- rock-salt MgS [Fm-3m], Cu on Mg's site, in the growth that favours it most: r2SCAN with HSE06 band edges defect formation energy ΔH<sub>D</sub>,q (q = +1, E<sub>F</sub> = E<sub>V</sub>) 0.35 eV
- Ba<sub>2</sub>Hf<sub>3</sub>O<sub>8</sub> [#12], La on the Ba site (La<sub>Ba</sub>), growth conditions most conducive to defect formation: r2SCAN with HSE06 band edges (remark: further charges may be stable) defect formation energy ΔH<sub>D</sub>,q (q = +1, E<sub>F</sub> = E<sub>V</sub>) -4.46 eV, defect formation energy ΔH<sub>D</sub>,q (q = -1, E<sub>F</sub> = E<sub>V</sub>) 6.22 eV
- Ag<sub>2</sub>O<sub>3</sub> [#43], Cl on the O site (Cl<sub>O</sub>), 8a site (0, 0, 0.09), in equilibrium with the host's decomposition products: r2SCAN with HSE06 band edges (remark: further charges may be stable) defect formation energy ΔH<sub>D</sub>,q (q = +1, E<sub>F</sub> = E<sub>V</sub>) 0.14 eV
- Sc<sub>2</sub>WO<sub>6</sub> [#136], W self-interstitial (W<sub>i</sub>), growth conditions most conducive to defect formation: r2SCAN with HSE06 band edges (remark: further charges may be stable) defect formation energy ΔH<sub>D</sub>,q (q = +5, E<sub>F</sub> = E<sub>V</sub>) -10.16 eV, defect formation energy ΔH<sub>D</sub>,q (q = +4, E<sub>F</sub> = E<sub>V</sub>) -7.97 eV, defect formation energy ΔH<sub>D</sub>,q (q = +3, E<sub>F</sub> = E<sub>V</sub>) -5.09 eV, defect formation energy ΔH<sub>D</sub>,q (q = +2, E<sub>F</sub> = E<sub>V</sub>) -2.38 eV, defect formation energy ΔH<sub>D</sub>,q (q = +1, E<sub>F</sub> = E<sub>V</sub>) 0.61 eV, defect formation energy ΔH<sub>D</sub>,q (q = 0, E<sub>F</sub> = E<sub>V</sub>) 3.93 eV